Ge1 O4 Si1 (P63, no. 173) by DFT (PBE) → volume 17.0 Å³ per atom
Al3 As5 Ga2 (I-4m2, no. 119), (001) biaxial strain, ε = -1.6% by revPBE+D3(BJ) → volume 22.0 Å³ per atom